Computed values

CoAu2In2 (P3m1) by DFT (r2SCAN) (remark: without LO-TO splitting) => highest Γ-point phonon frequency 198 cm⁻¹
rhombohedral H₄GeNI₃ (R3) by HSE06+D3 => photon energy at which the absorption coefficient reaches 10 μm⁻¹ 2.855 eV, reflectance at 589 nm 17.02 %, optical constant n at 589 nm 2.404, Im(ñ) at 589 nm 0.006, optical constant n at 193 nm 1.780, Im(ñ) at 193 nm 0.958
orthorhombic carbon diselenide (Pbcn) by HSE06+BSE => electron–hole binding energy of the lowest direct excitonic state 1.952 eV
tetragonal SnBa₂GeO₆ (P4/mmm) by DFT (r2SCAN) => volume per atom 13.1 Å³/atom
Mn2Ni4PtPd (Pmmm), +2.25% biaxial strain in the (001) plane by DFT (PBEsol) => volume per atom 12.3 Å³/atom
TiCoNiAl (P4222) by hybrid DFT (HSE06) => density of states within about 0.4 eV of the Fermi energy 0.531 states/eV per atom
In4Ga2Se5S (P3m1), +1.2% uniaxial strain along [1-100] by HSE06+D3 => calculated smallest direct gap 1.246 eV, hole eff. mass (directional harmonic avg.) 0.313 m₀, strain-induced change in total energy 0.517 meV atom⁻¹, applied uniaxial stress (σ > 0 for tension) 0.757 GPa
tetragonal Pt₄Ba₂GeSb₃ (P4̄m2), +0.8% isotropic strain within the (110) plane by DFT (PBEsol) => strain-induced change in total energy 1.038 meV atom⁻¹, average in-plane stress (tensile positive) 0.984 GPa
tetragonal In₆Pd (P4/mmm) by HSE12s+SOC => calculated band gap Eg 0.00 eV
orthorhombic Al₂Co₃B₂ (Cmmm) by DFT (PBEsol) => bulk modulus 204 GPa
tetragonal ordered Sr₀.₅Ca₀.₅Te₂ (P4/nbm), uniaxially strained by -0.8% along [110] by DFT (r2SCAN) => volume per atom 33.2 Å³/atom
MnCo2Ge (Fm-3m) by DFT (r2SCAN) => volume per atom 11.5 Å³/atom
RbTaBr6 (R-3m), on the lattice of RbTaCl6 by SCAN => me* 1.20 m₀
NiRhF6 (P-3) by DFT (LDA) => maximum spin magnetic moment on a single atom 1.588 Bohr magnetons
orthorhombic Cd₂AgMgTe₄ (Ama2), lattice parameters set to MgAgZn₂Te₄ values by DFT (r2SCAN) => average nearest-neighbor distance 2.689 Å, Cd-site bond length averaged over the 4 nearest neighbours 2.736 Å
Cs2CdSnTeSe3 (Cmm2) by DFT (PBEsol) => calculated band gap Eg 1.32 eV